1. TaV5Ru6 (space group Cmmm): r²SCAN DOS at the Fermi level (SOC included) 1.03 per eV per atom, E_coh (SOC) 5.92 eV per atom
2. Zn4Ga3 (space group Immm): r²SCAN CIELAB lightness 95, a* value 0.00, b* value -1, colour coordinate C* (CIELAB) 1
3. NaMgCuH4 (space group P21/m): r²SCAN electron effective mass along a direction 18° from [001] 0.44 m₀, electron effective mass m* along a direction tilted 18° from the reciprocal axis a* 0.59 m₀, effective electron mass in the b direction 0.75 m₀
4. Pd3Zn2In (space group P4/mmm): r²SCAN Pd–Zn nearest-neighbor distance 2.63 Å, Pd–In nearest-neighbor distance 2.84 Å